Calculated properties

1. diamond-cubic Ge, pair made of a substitutional Sb dopant and a substitutional P dopant (SbGe–PGe), μ_tot(q = +2) = 0 μB, μ_tot(q = +1) = 1 μB: HSE06 (remark: one charge is never the lowest (negative U); the pair isn't bound at some charges) configuration coordinate displacement ΔQ for the +2/+1 transition 2.58 amu^½ Å, max. atomic displacement, +2/+1 0.21 angstrom
2. heavily Ge-doped α-Ga2O3 (R-3c), [Ge] = 6.5×10²⁰ cm⁻³ (1.56% of Ga sites), periodically repeated neutral dopants, lattice constants fixed at the undoped r2SCAN values, no SOC: LAK on r2SCAN geometries (remark: not checked against measurements) electron–dopant coupling strength (RMS matrix element × cell volume, Δk = 0.59 Å⁻¹, 1.04 eV from the CB edge) 70 eV Å³
3. amorphous oxide of In and Ga in the atomic ratio 2:1, O atom (neighbours Ga at 1.82 Å (which has 5 O), In at 2.08 Å (5 O), In at 2.27 Å (5 O); 3.35 Å from the defect) at an O vacancy with one H 2.7 Å away (charge 0; as H on metal; the missing O was bonded to 2 In and 2 Ga; the metals nearest to the vacant site are In at 1.9 Å, Ga at 2.1 Å, In at 2.2 Å, Ga at 2.5 Å and Ga at 3.6 Å): HSE06 on r2SCAN geometries (remark: a learned potential made the glass; this form is never the stable one in HSE06) s-channel spin population in the atom's projector augmented-wave sphere 0.004 electrons, p contribution to the atom's net spin in its projector augmented-wave (PAW) sphere 0.034 electrons
4. Al3Nb in I4/mmm, tetragonal, substitutional Zn impurity at the Al site (ZnAl), lowest-energy inequivalent site: r2SCAN Zn Bader charge -0.46 e, local magnetic moment on Zn 0 μB, relaxation volume ΔV_rel 0.0 Å^3, shortest zinc-niobium distance 2.73 angstrom, shortest zinc-aluminum distance 2.86 angstrom
5. wurtzite GaN in P63mc, Cr on Ga's site, neutral, 3 unpaired electrons, 1e20 defects/cm³: r2SCAN + T-matrix and Boltzmann transport (remark: this method missed its lab check; leaves out scattering by the defect's spin or reorientation) avg. phonon-defect relaxation rate 1/τ_def (f = 1 THz) 0.37 ns⁻¹, avg. phonon-defect relaxation rate 1/τ_def (f = 1.5 THz) 2.2 ns⁻¹, avg. phonon-defect relaxation rate 1/τ_def (f = 2 THz) 8.8 ns⁻¹, avg. phonon-defect relaxation rate 1/τ_def (f = 3 THz) 57 ns⁻¹, avg. phonon-defect relaxation rate 1/τ_def (f = 4 THz) 44 ns⁻¹, avg. phonon-defect relaxation rate 1/τ_def (f = 6 THz) 18 ns⁻¹
6. Si(111) with a monolayer of H (one on each outermost Si atom), etch step (*Si)SiI3 + HI(g) → *SiH + SiI4(g) (HI breaking the last Si-Si back bond; once the site has reacted with 2 HI), A_cell = 1.15 nm²: HSE06-D3(BJ)//r2SCAN+rVV10 with a ωB97M-V cluster correction (remark: not checked against measurements; may include the relief of strain in an etched pit; other bonds change too; the product probably lies well above its usual form) overall reaction energy (isolated reactants to isolated products) -0.26 eV
7. zinc-blende ZnS(110) with 1 ML of H2S (one per surface Zn), one third dissociated to SH + H, reaction S-H* + AlMe3 → S-AlMe2* + CH4 (first ligand exchange), in-plane supercell area 1.22 nm²: transition-state theory on HSE06-D3(BJ)//r2SCAN+rVV10 (remark: r2SCAN+rVV10 missed its lab check on barriers; the reference surface relaxed to a lower form) log10 k (s⁻¹) for barrier crossing from the adsorbed state, 100 °C 8.9, log10 k (s⁻¹) for barrier crossing from the adsorbed state, 200 °C 9.6, log10 k (s⁻¹) for barrier crossing from the adsorbed state, 300 °C 10.1, log10 k (s⁻¹) for barrier crossing from the adsorbed state, 400 °C 10.5
8. pristine Cu(100), N atom (bonded to 2 H and C, and to Cu of the surface) of intact adsorbed aniline, surface coverage 0.99 nm⁻²: RPBE ΔSCF on r2SCAN+rVV10 geometries (remark: its lab check passed, but had no case like this) BE(N 1s) relative to the Fermi edge with single-line experimental calibration 400.50 eV
9. amorphous CaMgSi2O6, reaction Si-O + HF → Si-F + H-O of one molecule with one Si-O bond, at one 1.6 Å bond picked for a low transition state, with the attacked Si bonded to 4 O, and the leaving O to 1 Si and 2 Ca at angles of 94° and 134° to the bond: rev-vdW-DF2 on r2SCAN+rVV10 geometries (remark: not checked against measurements; a learned potential made the glass; other bonds change too; the search is unsure in glasses with a metal) energy of the pre-reaction complex relative to the gas-phase molecule and the bare glass -0.79 eV
10. single F atom inserted into amorphous W36Si14N50, average over simulation cells, zero-point energy not included: RPBE on rescaled r2SCAN geometries (remark: not checked against measurements; the glass itself settled at a site, which makes this unsure; a most stable site has a host atom moved to another place, and a lower one may have been missed; a cell of the glass isn't fully settled; a learned potential made the glass) energy change per atom on dissolving from F2 gas into the most stable site -3.63 eV
11. the reactant complex of the gas-phase protolysis Ta(CH3)3(NH2)Cl + NH3 → Ta(CH3)3(NH2)2 + HCl, singlet: PW6B95-D3(BJ)//ωB97X-D3(BJ) (remark: not checked against measurements) enthalpy minus the summed enthalpies of the isolated reactants, all at 298 K -43.9 kJ/mol
12. Nb in Im-3m, in shear on (112) along [11-1], other stresses relaxed: r2SCAN relative change in shear-plane spacing at 1.4% shear strain 0.6 %, relative change in shear-plane spacing at 3.5% shear strain 1.3 %
13. antipolar o-ZrO2 (211) film (Pbca, freestanding, 5 cation layers thick), indexing cell 10.1 Å × 5.3 Å × 5.1 Å, O-to-NH substitution density of 4 per 91 Å² per side: one-shot HSE06 on r2SCAN+rVV10 orbitals and geometries (remark: this method missed its lab check; sensitive to the arrangement of H; the k-mesh can miss a band edge) IP (bulk VBM, average of both sides) 7.29 eV
14. OH/H-terminated AlN(10-10) (OH on every top Al, H on every top N) with 1.1 OH nm⁻² exchanged for Br, reaction OH(surface) + 1/2 Br2(g) → Br(surface) + 1/2 O2(g) + 1/2 H2(g), 0.93 nm² slab cell: RPBE//r2SCAN+rVV10 (remark: not checked against measurements; the starting surface has a lower form) avg. reaction energy, zero to current coverage 1.83 eV
15. CH3NCH2 adsorbed on silicon-terminated Mo3Si(110) after deposition of 11.8 at./nm² of silicon, slab cell with a surface area of 1.35 nm²: RPBE//rev-vdW-DF2 (remark: the same calculation in rev-vdW-DF2 missed its lab check on clean surfaces) binding energy to the surface (negative if bound) -1.03 eV, ΔΔE_ads vs. clean surface (positive = weaker binding) -0.34 eV
16. (Be, Zr) co-doped layered hexagonal GaN with 4.17% Be and 4.17% Zr on the cation sites, layers held flat, fully relaxed, single Ga44Be2Zr2N48 SQS: PBEsol (remark: not checked against measurements) relative energy (wurtzite phase = 0) 407.3 meV per formula unit
17. diamond (C), substitutional Hf dopant (HfC), charge -1, spin 1/2, about D2d symmetry, nucleus: Hf with 12 C at 1.92 to 2.60 Å, part of the defect and with the most spin: PBEsol on HSE06 geometries (remark: hardly checked against measurements for such a metal; the orbital term is left out, and may be large; the isotropic part lacks core polarization) ¹⁷⁷Hf Fermi contact hyperfine interaction -3.78 MHz, dipolar ¹⁷⁷Hf hyperfine coupling constant T (A∥ = a_iso + 2T) -7.74 MHz
18. B1 MgO, pair made of a substitutional Na impurity at the Mg site and a substitutional B impurity at the Mg site (NaMg–BMg), charge +1, spin 1/2, about C1 symmetry, nucleus: Mg with 6 O at 2.02 to 2.15 Å, 2.02 Å from the atom with the most spin: HSE06 (remark: the isotropic part lacks core polarization) magnesium-25 hyperfine interaction along the principal axis of weakest coupling 2.85 MHz, principal value of A(²⁵Mg) with the second-largest magnitude 4.03 MHz, ²⁵Mg HFC principal component Aii (largest in magnitude) 4.10 MHz
19. amorphous mixed oxide of indium, gallium and zinc in the atomic proportions 5:1:6, O atom (neighbours Zn at 1.90 Å (which has 4 O), In at 2.13 Å (6 O), In at 2.17 Å (6 O), In at 2.40 Å (6 O)), non-defective cell, melt-quench realization 7, spectrum broadened by 1 eV, photon energies calibrated using the experimental ZnO peak: LAK with a full core hole on r2SCAN geometries (remark: not checked against measurements; a learned potential made the glass) oxygen K-edge photoabsorption cross section at peak 1 of 3 1.00 Mb, cross section at the 2nd of 3 maxima in the O K-edge NEXAFS 0.79 Mb, σ_peak (O K-edge XAS, peak 3 of 3) 0.32 Mb
20. clean Si(001)-2×1, reaction BH3(g) → BH2* + H* (dissociative adsorption; BH2 goes to the Ge atom and H to the Si atom) at neighbouring atoms of two dimers in one row (bare Si and bare Ge), 2.36 nm² cell: rev-vdW-DF2//r2SCAN+rVV10 (remark: r2SCAN+rVV10 missed its lab check on barriers; a higher saddle may lie on the way; the saddle covers only a later part of the step; the saddle covers only part of the step) activation energy for the back reaction 0.32 eV
21. amorphous oxide of In and Zn in the atomic ratio 5:1, O atom (neighbours In at 2.09 Å (which has 5 O), In at 2.11 Å (6 O), In at 2.15 Å (6 O)), non-defective cell, melt-quench realization 4, spectrum broadened by 1 eV, photon energies calibrated using the experimental ZnO peak: LAK with a full core hole on r2SCAN geometries (remark: not checked against measurements; a learned potential made the glass) oxygen K-edge photoabsorption cross section at peak 1 of 2 0.85 Mb, cross section at the 2nd of 2 maxima in the O K-edge NEXAFS 0.81 Mb
22. interstitial O near the interfaces of the HfO2/SiO2/Si(001) structure, 0.1 Å into the amorphous SiO2 from interface 2, the first interface of SiO2 with HfO2, bonded to 1 Hf + 1 O + 1 Si at charge 0, bonded to 1 Hf + 1 Si at charge -2: r2SCAN (remark: one site in one model; one charge is only metastable; the defect moves or rebonds away from this site; its depth differs with its charge; the same calculation in HSE06 missed its lab check) Et − Ev (0/-2), Si -1.76 eV, Et − Ev (-1/-2), Si -2.63 eV
23. gas-phase dissociation Ti(SiH3)(NMe2)3⁻ → Ti(SiH3)(NMe2)2⁻ + NMe2: ωB97M-V//ωB97X-D3(BJ) (remark: not checked against measurements) 0 K dissociation energy 3.53 eV
24. gas-phase ligand exchange Si(CH3)3(N(CH3)2) + PH3 → CH3N(CH3)Si(CH3)2PH2 + CH4: PBE0-D3(BJ)//ωB97X-D3(BJ) enthalpy of reaction at 298 K -31.9 kJ/mol
25. the gas-phase dissociative ionization e⁻ + VEt3(OH) → VEt2(OH) + C2H5⁺ + 2 e⁻: PBE0-D3(BJ)//ωB97X-D3(BJ) (remark: not checked against measurements) thermodynamic threshold (T = 0 K) 10.10 eV
26. gaseous CuCp(thf), name: (cyclopentadienyl)(tetrahydrofuran)copper: G0W0@ωB97X-D3(BJ)//ωB97X-D3(BJ) (remark: not checked against measurements) binding energy of occupied level 19, counted from the highest, with levels of like energy grouped 20.3 eV, binding energy of occupied level 20, counted from the highest, with levels of like energy grouped 21.1 eV, binding energy of occupied level 21, counted from the highest, with levels of like energy grouped 21.3 eV, binding energy of occupied level 22, counted from the highest, with levels of like energy grouped 24.5 eV, binding energy of occupied level 23, counted from the highest, with levels of like energy grouped 25.6 eV, binding energy of occupied level 24, counted from the highest, with levels of like energy grouped 33.0 eV
27. 3C-SiC, substitutional W impurity at the Si site (WSi), charge state +1, 1 unpaired electron: r2SCAN + T-matrix (remark: not checked against measurements; the defect's scattering is probably a little low; a charged defect's resonance can depend on the cell's size; leaves out scattering by the defect's spin or reorientation; the force constants are rough) ν_res, lowest resonant scattering frequency of phonons, sharp or broad, from phase shifts 3.4 THz
28. amorphous In-Ga-Zn oxide (In:Ga:Zn = 4:1:1), In atom (with a share of the trapped electrons; neighbours O at 2.19, 2.22, 2.38 and 2.50 Å; nearest metal Ga at 2.70 Å; 1.72 Å from the defect) at an O vacancy holding one H (charge -1; as H on metal; the missing O was bonded to 2 In, 1 Ga and 1 Zn; nearest metals In at 1.7 Å, Ga at 1.8 Å, Zn at 2.3 Å, In at 2.5 Å and Zn at 3.8 Å): r2SCAN (remark: not checked against measurements; a learned potential made the glass; metals trap two of the electrons, and in HSE06 such forms are almost never as stable as charge +1; without the cell's charged background, about 0.2 eV higher per unit of positive charge; with the core hole its sign may differ) In 1s XPS binding energy shift (initial-state approximation) referenced to the mean of all In sites in the defect-free film 0.73 eV, initial-state chemical shift of the In 1s XPS binding energy from the same atom's defect-free value 0.30 eV
29. C on Si's site with added F near the interface of nitrided SiO2 on the polar faces of 4H-SiC, 5.8 Å into 4H-SiC from interface 1, Si face (0001) of 4H-SiC against nitrided SiO2: HSE06 (remark: one site in one model; a metastable level; this method missed its lab check) ε(+1/0) − E_VBM, 4H-SiC 2.04 eV, ε(0/-1) − E_VBM, 4H-SiC 1.64 eV
30. AlCpCl2 adsorbed on Al-terminated Ni2Al3(10-11): detailed balance with unit sticking on optB88-vdW//rev-vdW-DF2 (remark: the same calculation in rev-vdW-DF2 missed its lab check on binding energies) log10 of the desorption rate constant in s⁻¹ at 200 °C -10.3, log10 of the desorption rate constant in s⁻¹ at 300 °C -5.6, log10 of the desorption rate constant in s⁻¹ at 400 °C -2.4
31. BN, struck B lattice atom, hexagonal BN structure, atom with 3 N neighbours, 192 atoms at 0 K, lattice from r2SCAN+rVV10, recoil direction [1 -0.49 -0.51 -0.02] (31° from a bond), passing 0.1 Å from the B atom 2.5 Å along the path, one run with a 67.5 eV recoil: RPBE on r2SCAN geometries (remark: not checked against measurements) maximum potential energy along the trajectory relative to the perfect crystal 47.96 eV
32. N replacing O near the interface of an amorphous Al2O3 layer on amorphous In3GaZn2O8, depth in a-In3GaZn2O8 = 6.9 Å, relative to interface 1: TASK (remark: one site in one model; a metastable level in HSE06; the glass itself may hold the carrier; the same calculation in HSE06 missed its lab check) E(0/-1) − EV, with EV of amorphous In3GaZn2O8 0.21 eV